crystal; space group; functional; result
BaLaZn4; Imm2, no. 44; r²SCAN; ρλ along the worst axis 23.4 ×10⁻¹⁶ Ω m²
Sc2OSe2; Ibam, no. 72; r²SCAN; "formation energy relative to the convex hull 118 meV/atom; cohesive energy per atom 5.67 eV per atom; ρ 4.82 g/cm^3"